{"compound": "V_O carrying 2 extra H atoms near the amorphous SiO₂/orthorhombic HfO₂(100) interface", "system": "within orthorhombic-phase HfO₂ at a distance of 0.3 Å from interface 1", "method": "HSE06", "remark": "one site in one model; a metastable level; this method missed its lab check", "Fermi energy, from the orthorhombic HfO₂ VBM, at which charge states +2 and +1 are equally stable [eV]": 4.87, "Fermi energy, from the orthorhombic HfO₂ VBM, at which charge states +1 and 0 are equally stable [eV]": 2.83}